Simulation summary

the gas-phase reaction Te(SiH3)2 → Te(SiH3) + SiH3; ωB97M-V//PBE0-D3(BJ) (remark: spin-orbit coupling is treated only roughly); bond-breaking enthalpy at 298 K: 261.9 kJ/mol; reaction Gibbs free energy at 298 K and 1 bar: 218 kJ/mol; reaction Gibbs free energy at 500 K and 1 bar: 185 kJ/mol; reaction Gibbs free energy at 700 K and 1 bar: 153 kJ/mol